Computed values

crystal  symmetry  system  functional  result
SnGeSe4  P-3m1  -1% biaxial strain in the (0001) plane  PBE+D3(BJ)  density of states N(E) averaged over approximately E_F ± 0.2 eV 0.185 states/eV per atom; strain energy per atom 1.699 meV atom⁻¹; mean biaxial stress (tension positive) -1.064 GPa
C (carbon)  Fd-3m, No. 227  +2% biaxial strain in the (110) plane  PBE  minimum optical phonon frequency ω_min at the Γ point (imaginary modes negative) 1220 cm⁻¹
Mo1 Se1 Te1  P6_3mc, No. 186  -  GW (G₀W₀@PBE)  calculated minimum direct energy gap 1.569 eV
vanadium molybdenum carbide V3Mo3C4  Amm2, No. 38  -  PBE  formation energy per atom -0.04 eV/atom